1. CaICl (space group No. 198): DFT (r2SCAN) formation energy -2.27 eV/atom
2. LaSeCl (space group No. 62): r2SCAN+rVV10 (remark: without LO-TO splitting) highest zone-center phonon 240 cm-1
3. PtPbI6 (space group No. 148): optB86b-vdW calculated band gap 0.45 eV
4. PtF2 (space group No. 136): DFT (r2SCAN) magnetic moment 0.00 μB/atom
5. BeLi2H4 (space group No. 31): DFT (r2SCAN) formation energy -0.35 eV/atom
6. AlCa2SiH2 (space group No. 160): DFT (r2SCAN) logarithmic mean energy of the phonons that couple in r2SCAN 21.3 meV, product of λ and the phonons' mean square energy in r2SCAN 383 meV²
7. Ba2SrI6 (space group P-62m): r2SCAN+rVV10 static dielectric constant 10.3
8. Zn7O6Cl2 (space group No. 115): r2SCAN+rVV10, averaged at 300 K mean hole mass 1.64 mₑ
9. delta-TiN: r2SCAN+rVV10 magnetic moment 0.00 μB/atom
10. Rb4N9I (space group No. 204): r2SCAN+rVV10 magnetic moment 0.00 μB/atom
11. LiBF4 (space group No. 82): DFT (r2SCAN) density 1.75 g/cm³, energy above competing phases 14 meV/atom, cohesive energy 5.04 eV/atom [observed: LiBF4 (orthorhombic): density 1.967 g/cm³]
12. WMoSe4 (space group Pmma): r2SCAN+D4 volume 20.9 Å³/atom